Simulation summary

VASP (PBEsol, Makov-Payne) gives fourfold-coordinated vacancy adjacent to Y in HfO2 at Δμ(O) = −4.15 eV (remark: Fermi level 2 eV below the conduction edge) an E_form of 2.17 eV.